DFT results

Formula & Symmetry & Case & Method & Remark & Result \\
\hline
La3Co3Sb & P63/m, hexagonal & - & HSE & doubtful: the cells may be in different spin or electronic states, so their differences needn't come from the stated change & average DOS within approximately ±0.4 eV of the Fermi level 0.423 states/eV per atom; spin polarization near the Fermi level -28.88 %; maximum spin magnetic moment on a single atom 2.005 μB \\
NpOS & P4/nmm, tetragonal & As at the S position (AsS), 1 in every 8 substituted & r²SCAN & doubtful: the cells may be in different spin or electronic states, so their differences needn't come from the stated change & average DOS within approximately ±0.4 eV of the Fermi level 0.408 states/eV per atom \\
TiNi2Al5 & I4/mmm, tetragonal & - & HSE12s & - & average DOS within approximately ±0.4 eV of the Fermi level 0.242 states/eV per atom \\
V3Ga2N & P4132, cubic & B at the N position (B_N), 1 in every 4 substituted & DFT-LDA & - & average DOS within approximately ±0.4 eV of the Fermi level 0.611 states/eV per atom \\
Zr3HfTi2Pd6 & Cmmm, orthorhombic & - & optB88-vdW & - & average DOS within approximately ±0.4 eV of the Fermi level 1.088 states/eV per atom \\
Ta10Nb3 & P-1, triclinic & - & GGA-PBEsol & - & average DOS within approximately ±0.4 eV of the Fermi level 1.326 states/eV per atom \\
NpPd5Al2 & I4/mmm & - & MS-PBEl & not the ground state & average DOS within approximately ±0.4 eV of the Fermi level 0.654 states/eV per atom; spin polarization near the Fermi level 62.02 %; maximum spin magnetic moment on a single atom 3.322 μB \\
IrPt7 & Fm-3m, cubic & neutral H interstitial (H_i), 32-site supercell & r²SCAN & - & average DOS within approximately ±0.4 eV of the Fermi level 1.384 states/eV per atom \\
TiNi2CuAl2 & Amm2, orthorhombic & neutral B interstitial (B_i), 24-site supercell & HLE17 & - & average DOS within approximately ±0.4 eV of the Fermi level 0.664 states/eV per atom \\
ScTi2Ir9 & P4/mmm & - & rSCAN & - & average DOS within approximately ±0.4 eV of the Fermi level 0.807 states/eV per atom \\
NbFe8Al3 & P3m1 & - & GGA-PBEsol & - & average DOS within approximately ±0.4 eV of the Fermi level 1.019 states/eV per atom; spin polarization near the Fermi level 1.10 %; maximum spin magnetic moment on a single atom 1.517 μB \\
In7N6As & P1, triclinic & neutral In vacancy (VIn) (site 1 of 7), 28-site supercell & GGA-PBEsol & - & average DOS within approximately ±0.4 eV of the Fermi level 0.102 states/eV per atom \\
Hf4PtAu7Al4 & F-43m, cubic & dopants on mutually distant sites & revTPSS & - & average DOS within approximately ±0.4 eV of the Fermi level 0.309 states/eV per atom \\
Fe4CoGa & Cm, monoclinic & - & r²SCAN & - & average DOS within approximately ±0.4 eV of the Fermi level 0.416 states/eV per atom; spin polarization near the Fermi level -27.19 %; maximum spin magnetic moment on a single atom 2.824 μB \\
Y2CoNiSn & Pm, monoclinic & - & MS-B86bl & - & average DOS within approximately ±0.4 eV of the Fermi level 0.850 states/eV per atom \\
HfRhPtAl & I-4m2, tetragonal & - & r2SCAN+SOC & - & average DOS within approximately ±0.4 eV of the Fermi level 0.272 states/eV per atom \\
Ag2ClF2 & Fddd & Br substituting for Cl, 1 in 6 & GGA-PBEsol & - & average DOS within approximately ±0.4 eV of the Fermi level 0.519 states/eV per atom \\
Hf3Zr2S6Te4 & Cm, monoclinic & - & BEEF-vdW & - & average DOS within approximately ±0.4 eV of the Fermi level 0.241 states/eV per atom \\
Pd2Ag5 & P-1, triclinic & neutral Ag vacancy (VAg) (next to 8 Ag and 4 Pd), 28-site supercell & BEEF-vdW & - & average DOS within approximately ±0.4 eV of the Fermi level 0.287 states/eV per atom \\
Zr5N5O2 & C2/m, monoclinic & neutral O vacancy (VO), 36-site supercell & r²SCAN & - & average DOS within approximately ±0.4 eV of the Fermi level 0.154 states/eV per atom \\
Nb6Ag3Hg & Amm2, orthorhombic & - & DFT-LDA & - & average DOS within approximately ±0.4 eV of the Fermi level 0.622 states/eV per atom \\
TiAu2 & I4/mmm & Rh substituting for Au, 1 in 18 & GGA-PBEsol & - & average DOS within approximately ±0.4 eV of the Fermi level 0.627 states/eV per atom; spin polarization near the Fermi level 5.35 %; total spin moment ms of the cell 0.669 μB; maximum spin magnetic moment on a single atom 0.231 μB \\
Sn4GeSi7 & P1, triclinic & Bi at the Sn position (BiSn) (site 2 of 4), 1 in every 12 substituted & GGA-PBEsol & - & average DOS within approximately ±0.4 eV of the Fermi level 0.170 states/eV per atom \\
Co2Cu5Al & Pmm2, orthorhombic & - & r²SCAN & - & average DOS within approximately ±0.4 eV of the Fermi level 0.425 states/eV per atom; spin polarization near the Fermi level -28.14 %; maximum spin magnetic moment on a single atom 1.776 μB \\